First-principles data

We ran r2SCAN meta-GGA on Zr₂FeSi₂ (space group C2/m, monoclinic) and found that its net magnetization is 0.00 μB/atom. When LaCuTa2O7Cl (space group P4/mmm) is calculated with r2SCAN meta-GGA, the net magnetization is 0.00 μB/atom. When V₃Ni₅Sb₅ (space group C2, monoclinic) is calculated with r2SCAN meta-GGA, the net magnetization is 0.00 μB/atom. When Cs₃MnS₃ (space group Cmce, orthorhombic) is calculated with r²SCAN+rVV10, the net magnetization is 0.00 μB/atom. When BaNiCo₂F₈ (space group P1̄, triclinic) is calculated with r²SCAN+U, the net magnetization is 0.00 μB/atom. When TlCu₂PdBr₈ (space group P2/m, monoclinic) is calculated with r²SCAN+rVV10, the net magnetization is 0.00 μB/atom. We ran r2SCAN meta-GGA on Nb₂MnCo₃ (space group R3̄m, rhombohedral) and found that its net magnetization is 0.00 μB/atom. When GdScGe2O7 (space group C2) is calculated with r2SCAN meta-GGA, the net magnetization is 0.64 μB/atom. When BaSrLa2 (space group P4mm) is calculated with r2SCAN meta-GGA, the net magnetization is 0.03 μB/atom. We ran r2SCAN meta-GGA on ScMg4 (space group R-3m) and found that its net magnetization is 0.00 μB/atom. When Zr₆FeAg₂ (space group P6̄2m, hexagonal) is calculated with r2SCAN meta-GGA, the net magnetization is 0.00 μB/atom. We ran r2SCAN meta-GGA on BaSr₂Ca₄ (space group P3m1, trigonal) and found that its net magnetization is 0.00 μB/atom.